With B2GP-PLYP-D3(BJ)//ωB97X-D3(BJ), we obtain for gaseous VO (name: vanadium monoxide) (remark: the doublet is spin-contaminated, so the true gap may differ much) an Eel(doublet) − Eel(quartet) of 0.45 eV.

Calculations on gaseous IrF⁻ (quartet, anion of: iridium monofluoride) with PBE0-D3(BJ)//ωB97X-D3(BJ) yield an Eel(doublet) − Eel(quartet) of 0.30 eV.